With r2SCAN meta-GGA, we obtain for VSi2 deposited on InAlP2(001) an energy per unit interface area of 1.43 J m⁻². With r2SCAN+rVV10 with HSE06 band edges, we obtain for Ba3P4(010) [Fdd2] on top of BaO(100) [Fm-3m] a valence band offset Ev(Ba3P4) − Ev(BaO) of 1.35 eV and a conduction band offset Ec(Ba3P4) − Ec(BaO) of -0.809 eV. With r2SCAN+rVV10, we obtain for CaZnF4(112) [I4_1/a]/YF3(101) [Pnma] an interfacial work of separation of 1.09 J m⁻², a smallest cross-interface atomic separation of 2.07 angstrom and an interfacial dipole energy of 0.302 eV. Calculations on Mo0.5W0.5Te2 on HfSeS with HSE06 with r2SCAN's spin-orbit shift yield a computed band gap of HfSeS of 1.41 eV and a computed band gap of Mo0.5W0.5Te2 of 1.29 eV.